Cs<sub>4</sub>Cu<sub>3</sub>Ag (Pmm2, No. 25), (001) in-plane biaxial strain of +2% by r2SCAN meta-GGA -> longest Cs–X distance (X = first-shell neighbor) 3.964 angstrom, ε<sub>⊥</sub> (normal to the (001) plane) -2.593 %
CsAlSeS (Ama2, No. 40), +0.5% axial strain in the [001] direction by r2SCAN meta-GGA -> longest Cs–X distance (X = first-shell neighbor) 4.364 angstrom, mean strain normal to the load axis -0.129 %
Cs2PtCl2Br2 (Pmm2), -1% biaxial strain parallel to (001) by r2SCAN meta-GGA -> longest Cs–X distance (X = first-shell neighbor) 3.698 angstrom, ε<sub>⊥</sub> (normal to the (001) plane) 0.724 %
CsRb<sub>2</sub>MgBr<sub>5</sub> (Immm, No. 71), (100) in-plane biaxial strain of +0.75% by r2SCAN meta-GGA -> longest Cs–X distance (X = first-shell neighbor) 4.000 angstrom, ε<sub>⊥</sub> (normal to the (100) plane) -0.405 %
Cs<sub>2</sub>AuCl (Cmcm, No. 63), (001) in-plane biaxial strain of -1.2% by HSE06 hybrid DFT -> longest Cs–X distance (X = first-shell neighbor) 3.657 angstrom, ε<sub>⊥</sub> (normal to the (001) plane) 1.149 %
Cs<sub>2</sub>Pd<sub>2</sub>PtSe<sub>4</sub> (Fmmm, No. 69), (010) in-plane biaxial strain of -1.5% by r2SCAN meta-GGA -> longest Cs–X distance (X = first-shell neighbor) 4.301 angstrom, ε<sub>⊥</sub> (normal to the (010) plane) 1.166 %
CsCoS<sub>2</sub> (Immm, No. 71), -1.2% axial strain in the [001] direction by r2SCAN meta-GGA -> longest Cs–X distance (X = first-shell neighbor) 4.363 angstrom, mean strain normal to the load axis 0.237 %
Cs3 Li2 P2 Rb1 (Pm, no. 6), uniaxial [100] strain of +3% by r2SCAN meta-GGA -> longest Cs–X distance (X = first-shell neighbor) 4.457 angstrom, mean strain normal to the load axis -1.171 %